DFT results

crystal	symmetry	method	result
ZnMnAlS4	Imma	r2SCAN	manganese site moment 3.77 μ_B
K2CoPt2O6	C2/m	r2SCAN+U	cobalt site moment 2.61 μ_B
MnNpF6	Fm-3m	r2SCAN+U	manganese site moment 4.24 μ_B; neptunium site moment 2.65 μ_B
Y4Sc	I4/mmm	r2SCAN	scandium site moment 0.72 μ_B
RbNiTc2O8	C2/m	r2SCAN+U	nickel site moment 1.61 μ_B; technetium site moment -0.18 μ_B
Ti6MnCo5	Immm	r2SCAN	manganese site moment 0.54 μ_B
Sc3PuS4	R-3m	r2SCAN	plutonium site moment 5.00 μ_B
KCuP3O9	P1	r2SCAN	copper site moment 0.76 μ_B
TiFeRhPt	I-4m2	r2SCAN	titanium site moment -0.36 μ_B; iron site moment 3.13 μ_B; rhodium site moment 0.34 μ_B; platinum site moment 0.16 μ_B
NaIn2NpBr6	R3	r2SCAN+U	neptunium site moment 3.77 μ_B
Tl3USe3	P21/m	r2SCAN+rVV10	uranium site moment 2.51 μ_B
Lu6FeSb2	P-62m	r2SCAN	iron site moment 2.41 μ_B
EuAmZrVO6	Cm	r2SCAN+U	europium site moment 6.48 μ_B; americium site moment 5.77 μ_B; vanadium site moment 1.50 μ_B
CePuH2Br4	P-6m2	r2SCAN+rVV10	cerium site moment 0.92 μ_B; plutonium site moment 4.34 μ_B
HfTiAuIn	P4mm	r2SCAN	hafnium site moment -0.04 μ_B; titanium site moment 0.80 μ_B
FeCo5Pt6	Immm	r2SCAN	iron site moment 3.37 μ_B
FeTi4S8	C2/m	r2SCAN	iron site moment 3.16 μ_B
CaAg2IrF8	P2/m	r2SCAN	silver site moment 0.10 μ_B; iridium site moment 0.37 μ_B
Sc12GaAl3	P4/mmm	r2SCAN	gallium site moment -0.08 μ_B
Rb2IrNb3O12	R-3m	r2SCAN	iridium site moment 0.74 μ_B
EuAtBr	Pnma	r2SCAN+rVV10	europium site moment 6.93 μ_B; astatine site moment -0.04 μ_B
K2FePu3O12	C2/m	r2SCAN	iron site moment 3.69 μ_B
Li3CeU2S6	C2/m	r2SCAN	cerium site moment 1.08 μ_B; uranium site moment 2.47 μ_B
Rb2NiBr4Cl2	I4/mmm	r2SCAN+U+rVV10	nickel site moment 1.04 μ_B; bromine site moment -0.10 μ_B; chlorine site moment -0.07 μ_B
VCrMnGe	F-43m	r2SCAN	vanadium site moment -1.23 μ_B; chromium site moment 1.73 μ_B; manganese site moment 1.59 μ_B; germanium site moment -0.04 μ_B
EuLuAuTe3	P21/m	r2SCAN+rVV10	europium site moment 6.88 μ_B
Ce2PaO4Se	P4/mmm	r2SCAN+U	cerium site moment 0.95 μ_B; protactinium site moment 0.71 μ_B
Ti2MoMn3	P4/mmm	r2SCAN	titanium site moment -0.39 μ_B; molybdenum site moment -0.22 μ_B
CeMgInCl6	P-31c	r2SCAN+U	cerium site moment 0.99 μ_B
Ag2TaF8	C2/m	r2SCAN+rVV10	silver site moment 0.31 μ_B
LiCe3SiS7	P63	r2SCAN	cerium site moment 0.99 μ_B
CoV2S4	C2/m	r2SCAN	cobalt site moment -2.25 μ_B; vanadium site moment 1.56 μ_B